Calculated properties

We ran WC on Ni<sub>2</sub>ZnGa (P4/mmm, tetragonal) and found that its mean density of states in a window of roughly ±0.2 eV centred on E<sub>F</sub> is 0.529 states/eV per atom and its average v<sub>F</sub> is 5.288 10⁵ m/s.